{"compound": "amorphous InGaZnO4 (cooled at 3 K/ps)", "system": "Zn atom (bonded to 4 O; 2.43 Å from the defect) at interstitial H (charge -1; as a hydroxyl; nearest metals Zn at 2.4 Å, Ga at 2.5 Å, In at 2.6 Å, In at 2.7 Å and Zn at 3.0 Å)", "method": "LAK on r²SCAN geometries", "remark": "such values missed their lab check; a learned potential made the glass; it may ionize in a larger cell; metals trap two of the electrons, and in HSE06 such forms are almost never as stable as charge +1; includes a lasting rearrangement of the glass", "⁶⁷Zn quadrupolar coupling constant C_Q [MHz]": 34.2}